Calculated properties

Compound  Space group  System  Theory  Result
ZnHfN$_2$  No. 156  H$_{i}$ defect  DFT (r2SCAN)  ΔV on adding one H atom 4.0 Å³; total magnetic moment of the cell with one extra H atom relative to the pristine cell 0.00 μ_B
SrY4O6  Cmcm  -  DFT (r2SCAN)  heat of formation -3.4 eV atom⁻¹
MgInF$_5$  No. 15  -  DFT (r2SCAN)  high-frequency relative permittivity 2.11; min ω$_{opt}$(Γ) 53 cm⁻¹; top of the phonon spectrum at Γ with the LO–TO correction applied 680 cm⁻¹
SiBr$_2$Cl$_2$ (11$\bar{1}$)  No. 14  -  r2SCAN+rVV10  surface energy 0.1 J/m2